Simulation summary

1. gas-phase dissociative ionization e⁻ + Ge(vinyl)3 → Ge(vinyl)2 + C2H3⁺ + 2 e⁻: PBE0-D3(BJ)//ωB97X-D3(BJ) (remark: not checked against measurements) Eth (thermochemical, 0 K) 11.06 eV
2. low-density amorphous InGaZnO4 (4.75 g/cm³), In atom (with a share of the trapped electrons; neighbours O at 2.11, 2.15, 2.20 and 2.24 Å; nearest metal Ga at 2.88 Å; 1.74 Å from the defect) at an O vacancy (charge 0; the missing O was bonded to 2 In and 1 Ga; nearest metals Ga at 1.4 Å, In at 1.7 Å, In at 2.3 Å, Ga at 3.3 Å and Zn at 3.8 Å): HSE06 ΔSCF on r²SCAN geometries (remark: not checked against measurements; a learned potential made the glass) ΔBE(In 3d) relative to the In mean in the defect-free film -0.37 eV
3. amorphous SiO2 with 4.1 OH per nm², reaction O-H* + MoCl5 → O-MoCl4* + HCl at a full inhibitor layer of pivalic acid (bound by tBuCOOH + OH* → C5H9O2* + H2O; 2.8 per nm²), 1.45 nm² cell, gas at 10 Pa: transition-state theory on optB88-vdW//r²SCAN+rVV10 (remark: not checked against measurements; one patch of a glass that a learned potential made; the slab has a lower form; with estimated vibrations) log10 k_fwd (k_fwd in s⁻¹, adsorbed reactant) at 400 °C -0.9
4. aqueous Si–N bond cleavage in Si(NH2)2F-NHSiH3 (Si3N4 cluster model) by H2O with the assistance of H2SO4, 3 further explicit waters, etchant at 1 mol/L, its parts already together, an alternative to the lowest path found, associative path: ωB97M-V/C-PCM//B3LYP-D4 (remark: this method missed its lab check; ωB97M-V's Si-N barriers are far below those from measured etch rates) activation free energy at 25 °C (largest rise from the reactants or any earlier minimum) 86.8 kJ mol⁻¹
5. I* on Si-terminated tetragonal MoSi2(112): rev-vdW-DF2 (remark: this method missed its lab check) adsorption energy, with more negative values meaning stronger binding -2.72 eV, ΔE_form (ref. HI(g) and H2(g)) -1.59 eV
6. gas-phase dissociation (SiMe2OMe)2O → CH3Si(O)(CH3)OSi(CH3)2OCH3 + CH3, parent molecule: 1,3-dimethoxytetramethyldisiloxane: B2GP-PLYP-D3(BJ)//ωB97X-D3(BJ) (remark: not checked against measurements) energy required to break the bond at T = 0 K 3.94 eV
7. CeO2 (ceria) [Fm-3m, #225], fluorite-type structure, in shear on (001) along [110], other stresses relaxed: RPBE (remark: not checked against measurements; in r2SCAN an instability sets in before the peak) engineering shear strain at peak shear stress 24.5 %
8. substitutional fluorine impurity (F_O) in an amorphous oxide of In and Zn in the atomic ratio 1:2, at an O site originally bonded to Zn at 1.96 Å, Zn at 2.03 Å, In at 2.06 Å, In at 2.46 Å: r2SCAN (remark: a learned potential made the glass; not checked against measurements; one site in one model; in a larger cell the conduction band may take its electrons) trap depth Ec − Et (+/-) -0.92 eV
9. one Ir atom on free-standing monolayer 1H-MoS2 with two neighbouring S vacancies in the upper face: RPBE on r²SCAN+rVV10 geometries (remark: the same calculation in r2SCAN+rVV10 missed its lab check; the highest hop lies on one face, not in the crossing) energy of the transition state for crossing the sheet, with the free atom as zero -1.47 eV, energy of the penetration transition state referenced to the adatom on the pristine sheet 0.98 eV
10. amorphous multicomponent oxide with In, Ga and Zn cations in a mole ratio of 1:3:6, Ga atom (bonded to 4 O; 2.98 Å from the defect) at an O vacancy holding two H (charge +2; as one H on metal and a hydroxyl; the missing O was bonded to 1 Ga and 3 Zn; nearest metals Ga at 1.8 Å, Zn at 2.1 Å, Zn at 2.3 Å, Zn at 2.8 Å and Zn at 3.3 Å): LAK on r²SCAN geometries (remark: such values missed their lab check; a learned potential made the glass; the structure isn't a minimum in HSE06) C_Q(⁷¹Ga) 11.4 MHz
11. zinc-blende AlP [F-43m], interstitial W: r²SCAN with HSE06 band edges (remark: a lower state may be missing; spin-orbit coupling matters here, and is left out; less sure for a partly filled d or f shell; a charge may not be stable; an unsure finite-size correction) trap level Et − Ev (3+/2+) 0.18 eV, trap depth Ec − Et (3+/2+) 2.10 eV
12. solid Bi(OtBu)3, molecular crystal, space group P63, 6 formula units per primitive cell: r²SCAN-D4//rev-vdW-DF2 (remark: the same calculation in rev-vdW-DF2 missed its lab check on differences between like compounds; melting and decomposition are ignored; this method overstates metal-organics' vapor pressures, on average over tenfold) log10 vapour pressure (Pa) at 25 °C -1.1, log10 vapour pressure (Pa) at 75 °C 1.6, log10 vapour pressure (Pa) at 125 °C 3.6, log10 vapour pressure (Pa) at 175 °C 5.1, T_sub(P_vap = 1 Torr) 361 K
13. elementary step Ti(C2H5)I3* + * → Ti(C2H4)I3* + H* on Al3Ti(110) with Al termination: harmonic transition-state theory on optB88-vdW//rev-vdW-DF2 (remark: the same calculation in rev-vdW-DF2 missed its lab check on barriers; further bonds break past the saddle) log10 k_fwd (s⁻¹) at 200 °C 4.7, log10 k_fwd (s⁻¹) at 300 °C 6.2, log10 k_fwd (s⁻¹) at 400 °C 7.3, log10 of the site-normalized backward rate constant in s⁻¹ at unit coverages, 300 °C 8.8
14. Si3N4(0001) (β phase, NH2: 6.0 nm⁻², NH: 6.0 nm⁻²), C atom (in C4H14N3Zr; bonded to 3 H and N; one of 4 alike) of the adsorbed product of the step N-Zr(NMe2)3* + NH3 → N-Zr(NH2)(NMe2)2* + HNMe2 (earlier: Zr(NMe2)4 binds at N-H and loses NMe2 as HNMe2), coverage 0.67 per nm²: r²SCAN+rVV10 (remark: the product may have lower forms) distance from C to its nearest bonded H neighbour 1.09 Å, d_max(C–H) 1.10 Å, C–N bond length 1.45 Å, height relative to the topmost heavy atom of the surface before adsorption 2.8 Å
15. SiH3SiHSiH3 adsorbed on Ni-terminated δ-Ni2Si(100) (axes b < a < c): rev-vdW-DF2 (remark: this method missed its lab check; a bond is so stretched that an adsorbate may be little more than its pieces; some starts fell apart, so it may be short-lived) ΔE_form (ref. SiH4(g) and H2(g)) -3.85 eV
16. free-standing (011) slab of polar orthorhombic (Pca21) Hf0.5Zr0.5O2 with 8 cation layers, polar axis c, Hf and Zr in alternate planes, with 1 × (3 O replaced by 2 N) on each face per 37 Å² cell: r²SCAN+rVV10 (remark: not checked against measurements) mean QTAIM charge of the cations in cation plane 1 from the surface at the positive end of the polarization 2.50 e, mean QTAIM charge of the cations in cation plane 2 from the surface at the positive end of the polarization 2.57 e, mean QTAIM charge of the cations in cation plane 3 from the surface at the positive end of the polarization 2.63 e, mean QTAIM charge of the cations in cation plane 4 from the surface at the positive end of the polarization 2.67 e, mean QTAIM charge of the cations in cation plane 5 from the surface at the positive end of the polarization 2.66 e, mean QTAIM charge of the cations in cation plane 6 from the surface at the positive end of the polarization 2.61 e